First-principles data

With DFT (r2SCAN), we obtain for CrCu₄Te₄ in I4̄2m a volume of 23 Å3/atom.

With DFT (r2SCAN), we obtain for IrMg₆Pd₂ in P3̄m1 a DOS at EF with SOC of 0.34 per eV per atom.

Calculations on RhTa₂V in Ama2 with DFT (r2SCAN) (remark: metallic, and in good metals electrons carry most of the heat) yield a K/μ of 2.07, a longitudinal speed of sound of 5.33 km s⁻¹, a transverse sound velocity of 2.89 km s⁻¹, an average acoustic velocity of 3.22 km s⁻¹, a characteristic Debye temperature Θ of 382 K and a minimum phonon thermal conductivity of 0.98 W/mK.

With DFT (r2SCAN), we obtain for Al₈Si in I4/mmm a single-crystal elastic constant C11 of 149 GPa, a single-crystal elastic constant C12 of 63.1 GPa, a single-crystal elastic constant C13 of 70.7 GPa, a single-crystal elastic constant C33 of 135 GPa, a single-crystal elastic constant C44 of 42.1 GPa and a single-crystal elastic constant C66 of 29.8 GPa.